bare Cu(111) slab, reaction RuCpEt(CO)2 → Ru(C5H5)Et(CO)* + CO* (RuCpEt(CO)2 = dicarbonyl(cyclopentadienyl)(ethyl)ruthenium) at a full inhibitor layer of aniline (bound by aniline → C6H6N* + ½ H2; 5.4 per nm²), less one molecule per cell,, lateral cell area 1.48 nm², under 10 Pa of gas / transition-state theory on r2SCAN+rVV10 (remark: not checked against measurements; a lower path may exist; a surface atom is drawn up, over an unknown barrier; from a constrained structure, not a true saddle; the inhibitors move aside, over an unknown barrier; with estimated vibrations) / Arrhenius activation energy of the reaction from the adsorbed state (250 °C): 3.42 eV / log10 of the prefactor of the reaction from the adsorbed state in s⁻¹ (250 °C): 12.2 / log10 of the rate constant of the reaction from the adsorbed state in s⁻¹ (250 °C): -20.8 / log10 of the reaction probability per collision (250 °C): -34.3
amorphous HfO$_{2}$ with 6.7×10¹⁴ OH/cm², reaction HfCl4 → HfCl3* + Cl* at a full inhibitor layer of 1,2-ethanedithiol (bound by ethanedithiol + OH* → C2H5S2* + H2O; 3.3 per nm²), less one molecule per cell,, in-plane cell area 1.19 nm² / optB88-vdW//r2SCAN+rVV10 (remark: not checked against measurements; one patch of a glass that a learned potential made; the inhibitors move aside, over an unknown barrier; the top may be a constrained point on the way into the layer) / transition-state energy (relative to the separated reactants): -0.95 eV / shift of the transition-state energy by the inhibitor (inhibited less uninhibited surface, each at its best site): 1.05 eV
(0001) surface of ruthenium with all fcc hollow sites occupied by hydrogen atoms, RuO4 adsorbed, in-plane cell area 1.01 nm² / r2SCAN+rVV10 (remark: a lower, reacted state exists; includes a rearrangement of the surface) / shortest distance from the molecule's O to the surface's Ru: 2.11 Å / elongation of the molecule's most stretched Ru-O bond on adsorption: 14 % / net Bader charge of the adsorbed molecule: -1.03 e
clean (100) surface of TiN, bis(acetylacetonato)dioxomolybdenum adsorbed on a full inhibitor layer of aniline (bound by aniline → C6H6N* + ½ H2; 4.5 per nm²), in-plane cell area 1.78 nm² / optB88-vdW//r2SCAN+rVV10 (remark: not checked against measurements; its electronic state is in doubt) / molecular adsorption energy (negative if bound): -0.86 eV
dried amorphous SiO$_{2}$ surface exposing strained Si sites (free OH density 1.4 nm⁻²), reaction O-H* + Hf(NMe2)4 → O-Hf(NMe2)3* + HNMe2 (Hf(NMe2)4 = tetrakis(dimethylamido)hafnium) at a full inhibitor layer of aniline (bound by aniline → C6H6N* + H*; 1.4 per nm²), in-plane cell area 1.45 nm² / optB88-vdW//r2SCAN+rVV10 (remark: not checked against measurements; from a constrained structure, not a true saddle; one patch of a glass that a learned potential made; the slab has a lower form) / transition-state energy (relative to the separated reactants): -1.36 eV / activation barrier (from the adsorbed state): 0.73 eV
bare W(110), AlCl3 adsorbed on a full inhibitor layer of butanethiol (bound by BuSH → C4H9S* + ½ H2; 6.1 per nm²), 1.48 nm² cell, gas at 10 Pa / transition-state theory on r2SCAN+rVV10 (remark: not checked against measurements; with estimated vibrations) / log10 of the equilibrium fractional coverage by the intact molecule, ignoring reactions (250 °C): -8.7
wurtzite CoO(0001) with 5.7 bridging OH per nm² (a model of cobalt's native oxide), carrying the product of Mo(CO)6 → Mo(CO)5* + CO, reaction Mo(CO)5* + H2 → Mo(CO)5(H2) (which leaves the surface), lateral cell area 1.40 nm², under 10 Pa of gas / transition-state theory on HSE06-D3(BJ)//r2SCAN+rVV10 (remark: not checked against measurements) / Arrhenius activation energy of the reaction from the adsorbed state (250 °C): 0.82 eV / log10 of the rate constant of the reaction from the adsorbed state in s⁻¹ (250 °C): 3.7 / log10 of the reverse rate constant in s⁻¹ (250 °C): 9.8 / log10 of the reaction probability per collision (250 °C): -8.9
amorphous Si3N4 with 4.3 NH2 and 4.3 NH per nm², reaction Mo(C6H6)2 → Mo(C6H6)* + C6H6 at a full inhibitor layer of acetylacetone (enol) (bound by Hacac + NH2* → C5H7O2* + NH3; 3.4 per nm²), less one molecule per cell,, 1.16 nm² cell / HSE06-D3(BJ)//r2SCAN+rVV10 (remark: not checked against measurements; an unconfirmed saddle; its edge-sharing tetrahedra may be unusually reactive; one patch of a glass that a learned potential made; the slab has a lower form) / activation barrier (from the adsorbed state): 2.85 eV
amorphous WO3 with 4.1 OH per nm² (a model of tungsten's native oxide), carrying the product of Mo(C6H6)2 → Mo(C6H6)* + C6H6, reaction Mo(C6H6)* + H2 → Mo(H2)* + C6H6, in-plane cell area 1.46 nm² / HSE06-D3(BJ)//r2SCAN+rVV10 (remark: not checked against measurements; a lower path may exist; one patch of a glass that a learned potential made; the precursor's own reaction is doubtful; the products lie above the transition state; the reference surface relaxed to a lower form) / transition-state energy (relative to the separated reactants): 0.68 eV
amorphous MoO3 with 4.1 OH per nm² (a model of molybdenum's native oxide), reaction MoCl5 → MoCl4* + Cl* at a full inhibitor layer of acetic acid (bound by AcOH + OH* → C2H3O2* + H2O; 4.1 per nm²), 1.46 nm² cell / r2SCAN+rVV10 (remark: not checked against measurements; a structure isn't fully relaxed; from a constrained structure, not a true saddle; may be too low, as electrons probably enter the slab's coarsely sampled conduction band; one patch of a glass that a learned potential made; the reference layer relaxed to a lower form; the top may be a constrained point on the way into the layer) / transition-state energy (relative to the separated reactants): -0.66 eV / shift of the transition-state energy by the inhibitor (inhibited less uninhibited surface, each at its best site): 0.12 eV
amorphous Al2O3 with 7.2 OH per nm², reaction O-H* + MoO2Cl2 → O-MoO2Cl* + HCl at a full inhibitor layer of (dimethylamino)dimethyl(octyl)silane (bound by SiMe2(nOct)(NMe2) + H* → SiC10H23* + C2H7N; 2.7 per nm²), 1.11 nm² cell, gas at 10 Pa / transition-state theory on rev-vdW-DF2//r2SCAN+rVV10 (remark: not checked against measurements; an unconfirmed saddle; one patch of a glass that a learned potential made; the slab has a lower form; with estimated vibrations) / Arrhenius activation energy of the reaction from the adsorbed state (400 °C): 1.38 eV / log10 of the rate constant of the reaction from the adsorbed state in s⁻¹ (400 °C): 0.4 / log10 of the reaction probability per collision (400 °C): -12.8
bare Mo(110) slab, reaction Mo(CO)6 → Mo(CO)5* + CO* at a full inhibitor layer of trimethylamine (bound by NMe3 → C3H8N* + ½ H2; 3.3 per nm²), lateral cell area 1.54 nm², under 10 Pa of gas / transition-state theory on optB88-vdW//r2SCAN+rVV10 (remark: not checked against measurements; from a constrained structure, not a true saddle; the rate leaves out the wait in a deeper state, so may be far too fast; the top may be a constrained point on the way into the layer; the top may be too high; with estimated vibrations) / log10 of the rate constant of the reaction from the adsorbed state in s⁻¹ (250 °C): 5.9 / log10 of the reverse rate constant in s⁻¹ (250 °C): -5.3 / log10 of the reaction probability per collision (250 °C): -5.1